We ran DFT (r2SCAN) on Pd$_2$AgAu (P4/mmm, #123) and found that its DOS at E$_F$ is 0.48 per eV per atom.

We ran DFT (r2SCAN) on LaCu$_2$Ga$_3$ (P6/mmm, #191) and found that its 4s-projected electron count per Ga site in the occupied bands is 1.1, its occupied Ga 4s band center relative to the Fermi level is -6.93 eV, its 4p-projected electron count per Ga site in the occupied bands is 2.3 and its occupied Ga 4p band center relative to the Fermi level is -3.56 eV.

When Ti$_5$Co$_4$Ni (P4/mmm, #123) is calculated with DFT (r2SCAN), the maximum spin moment within an atomic sphere is 1.45 μB.

We ran r2SCAN+rVV10 on Ba$_2$Te$_3$ (I4$_1$/amd, #141) and found that its theoretical band-gap energy (incl. SOC) is 0.00 eV.

When RhIrPt$_2$ (Pmm2, #25) is calculated with DFT (r2SCAN), the interband imaginary permittivity ε″ at 0.5 eV is 263, the interband imaginary permittivity ε″ at 0.75 eV is 159, the interband imaginary permittivity ε″ at 1 eV is 76, the interband imaginary permittivity ε″ at 1.25 eV is 52, the interband imaginary permittivity ε″ at 1.5 eV is 40 and the interband imaginary permittivity ε″ at 2 eV is 27.

When NbPd$_2$Zn (P4/mmm, #123) is calculated with DFT (r2SCAN), the absorption cross section per unit volume of a small sphere in water from 400 to 700 nm is 16 μm²/μm³ and the absorption cross section per unit volume of a small sphere in water from 700 to 1350 nm is 4.2 μm²/μm³.

When Sr3Ru2O7 (I4/mmm) is calculated with DFT (r2SCAN), the transport spin polarisation is -71 %.

We ran DFT (r2SCAN) on LaIr$_3$Ga$_2$ (P6/mmm, #191) and found that its N(E$_F$) including spin-orbit coupling is 0.55 per eV per atom.

We ran DFT (r2SCAN) on Ir$_3$Sn$_2$Ge$_2$ (C2/m, #12) and found that its average volume per atom is 18.5 A^3/atom.

When D019 Co$_3$Pt is calculated with DFT (r2SCAN), the DOS at E$_F$ is 0.49 per eV per atom.

We ran DFT (r2SCAN) on Eu$_5$Ru$_2$O$_{12}$ (C2/m, #12) and found that its minimum Ru–O interatomic distance is 1.93 angstrom and its minimum Eu–O interatomic distance is 2.34 angstrom.

When LaYSc (P4/nmm) is calculated with DFT (r2SCAN), the Sc–Sc nearest-neighbor distance is 3.10 angstrom, the minimum Y–Sc interatomic distance is 3.40 angstrom and the minimum La–Y interatomic distance is 3.73 angstrom.

We ran DFT (r2SCAN) on Pd$_2$Cu$_3$Ag (P4/mmm, #123) and found that its average volume per atom is 13.6 A^3/atom.

We ran DFT (r2SCAN) on Nb$_3$P$_2$ (Pnma, #62) and found that its absorption cross section per unit volume of a small sphere in water from 400 to 700 nm is 13 μm²/μm³ and its absorption cross section per unit volume of a small sphere in water from 700 to 1350 nm is 4.7 μm²/μm³.

When C$_{19}$H$_{13}$ClN$_2$ (P-1, #2) is calculated with r2SCAN+rVV10 shifted to the HSE06 gap, the refractive index n at 22° from [100] (λ = 589 nm) is 1.58, the refractive index at 589 nm for light polarized nearly perpendicular to the ab plane is 2.09 and the n(589 nm) at 27° from the b axis is 2.30.

We ran DFT (r2SCAN) on Hf$_2$MoNi (P4/mmm, #123) and found that its 5d-projected electron count per Hf site in the occupied bands is 3.0, its occupied Hf 5d band center relative to the Fermi level is -2.17 eV, its 4d-projected electron count per Mo site in the occupied bands is 5.5, its occupied Mo 4d band center relative to the Fermi level is -1.68 eV, its 3d-projected electron count per Ni site in the occupied bands is 8.8 and its occupied Ni 3d band center relative to the Fermi level is -2.20 eV.

When Sc2Ru5ZnB2 (P4/mbm, tetragonal) is calculated with DFT (r2SCAN), the wavelength of the reflectance dip is 520 nm and the minimum reflectance of the dip is 41 %.

We ran DFT (r2SCAN) on orthorhombic copper zinc silicon sulfide and found that its electron effective mass m$_n$* (density of states) is 0.27 mₑ, its effective conduction band density of states (300 K) is 3.6e+18 cm⁻³, its E$_{CB2}$ − E$_{CB1}$ is 0.35 eV, its hole effective mass is 1.1 mₑ, its density of states effective mass of holes is 1.4 mₑ and its valence band effective density of states N$_v$ at room temperature is 4.1e+19 cm⁻³.

When MnPtSbO$_6$ (Pc, #7) is calculated with r2SCAN+U, the 3d-projected electron count per Mn site in the occupied bands is 4.9, the normalized first moment of the occupied Mn 3d projected density of states about the VBM is -4.16 eV, the 5d-projected electron count per Pt site in the occupied bands is 7.6, the normalized first moment of the occupied Pt 5d projected density of states about the VBM is -4.21 eV, the 5s-projected electron count per Sb site in the occupied bands is 0.7 and the normalized first moment of the occupied Sb 5s projected density of states about the VBM is -9.42 eV.

When Au$_8$InGa$_2$ (C2/m, #12) is calculated with DFT (r2SCAN), the interband imaginary permittivity ε″ at 0.5 eV is 123, the interband imaginary permittivity ε″ at 0.75 eV is 65, the interband imaginary permittivity ε″ at 1 eV is 43, the interband imaginary permittivity ε″ at 1.25 eV is 30, the interband imaginary permittivity ε″ at 1.5 eV is 26 and the interband imaginary permittivity ε″ at 2 eV is 18.

We ran DFT (r2SCAN) on V$_4$CrCo (P4/mmm, #123) and found that its modulus of rigidity is 69.6 GPa, its elastic modulus (E) is 183 GPa, its Poisson's ratio ν is 0.32, its calculated density is 6.94 g/cm^3, its bulk modulus is 167 GPa and its A^U is 0.29.

We ran DFT (r2SCAN) on Na$_3$Cu(NO$_3$)(P$_2$O$_7$)·3H$_2$O (P2$_1$/m, #11) and found that its linear pressure coefficient of E$_g$ is 4.8 meV/GPa, its theoretical derivative of the band gap with respect to ln V is -0.16 eV, its theoretical direct band gap deformation potential ∂E$_g$,dir/∂ln V is -0.17 eV and its bulk modulus is 32.4 GPa.

We ran r2SCAN+rVV10 on Rb$_2$PaNp$_2$Se$_6$ (C2/m, #12) and found that its electric field gradient (EFG) V$_{zz}$ at rubidium nuclei is -3.94 ×10²¹ V/m², its (V$_{xx}$ − V$_{yy}$)/V$_{zz}$ at the Rb site is 0.11, its Rb NQCC (absolute value) is 12.7 MHz and its highest NQR transition frequency for Rb is 6.37 MHz.

When Ca2Pd6ZnB (R-3m, rhombohedral) is calculated with DFT (r2SCAN), the modulus of rigidity is 40.1 GPa, the elastic modulus (E) is 107 GPa, the Poisson's ratio ν is 0.33, the calculated density is 7.48 g/cm^3, the bulk modulus is 106 GPa and the A^U is 0.85.